[HSE12s] Y2InGaC2O2 (#156), 2 + 2 superlattice: computed VBM–CBM gap = 2.11 eV
[DFT-r2SCAN] In2Ga2PN2Sb (#5), 1 + 1 superlattice: calculated density = 5.946 g/cm^3, mean distance to the closest neighbouring atom = 2.182 Å, unit cell dimension a = 7.576 Å, b-axis lattice constant = 10.58 Å, unit-cell parameter c = 5.280 Å, conventional unit-cell parameter β = 133.5 degrees